First-principles data

Q: What does DFT (r2SCAN) give for La2Zr2O7 in Fd-3m (remark: doubtful)?
A: The hole conductivity effective mass (directional harmonic mean) is 0.829 mₑ.

Task: estimate the r²SCAN+D3(BJ) result for C10H15N3O8 in P1 (remark: doubtful).
Answer: hole conductivity effective mass (directional harmonic mean) 3.332 mₑ

Q: What does r²SCAN-L give for Li2O in Pnma (+1.5% uniaxial strain along [001], other dimensions held) (remark: doubtful)?
A: The hole conductivity effective mass (directional harmonic mean) is 1.619 mₑ.

Task: estimate the DFT (PBEsol) result for AgNaTa2O6 in Amm2 (remark: doubtful).
Answer: hole conductivity effective mass (directional harmonic mean) 1.682 mₑ

Q: What does DFT (PBEsol) give for BaCaNbO6Sc in R3 (remark: doubtful)?
A: The hole conductivity effective mass (directional harmonic mean) is 3.353 mₑ.

Task: estimate the rMGGAC result for BrCl2Rb in R-3m (+2% (0001) biaxial strain) (remark: doubtful).
Answer: hole conductivity effective mass (directional harmonic mean) 2.765 mₑ

Q: What does DFT (r2SCAN) give for KAg2PCl6 in R3 (+3% biaxial strain in the (0001) plane) (remark: doubtful)?
A: The hole conductivity effective mass (directional harmonic mean) is 2.540 mₑ.

Task: estimate the rMS-RPBEl result for K2NiF4-type Ca2O4Si (4 GPa).
Answer: hole conductivity effective mass (directional harmonic mean) 1.081 mₑ

Task: estimate the r²SCAN+D3(BJ) result for C2CaF6O6S2 in R-3 (+2.4% equibiaxial strain in (0001), other strain components zero) (remark: doubtful).
Answer: hole conductivity effective mass (directional harmonic mean) 6.719 mₑ

Q: What does HSE03+SOC give for C8H9BrN2O3 in P-1 (remark: doubtful)?
A: The hole conductivity effective mass (directional harmonic mean) is 7.594 mₑ.

Task: estimate the DFT (PBEsol) result for AsBaBrCa in R-3m (remark: doubtful).
Answer: hole conductivity effective mass (directional harmonic mean) 4.459 mₑ

Q: What does AK13 give for the barium titanium oxide BaTiO3 in I4/m?
A: The hole conductivity effective mass (directional harmonic mean) is 2.838 mₑ.